DFT results

1. In4AlP3Sb2 in I-4m2, (100) surface, 4.3 Å film: BEEF-vdW EA 4.0 eV
2. potassium manganese chloride in P4/mbm, tetragonal, (100) face, 10.3 Å thick: SCAN+rVV10 (remark: not the ground state) EA 3.5 eV